{"compound": "SiO2/Si(001) stack (structure 3)", "system": "Si atom (bonded to 1 O at 1.61 Å, 1 S at 2.12 Å and 2 Si at 2.29 to 2.30 Å; bonded to the added S; 2.7 Å into the Si from the interface) at a regular Si-Si bond with added S (charge 0; 1.5 Å into the Si from the interface) in a stack", "method": "HSE06 ΔSCF", "remark": "atoms' shifts narrowly missed their lab check; one small model of the interface; the frozen core made Si's shifts 12% too large in test molecules", "Si 2p binding energy shift with respect to the same atom without the defect [eV]": 0.59}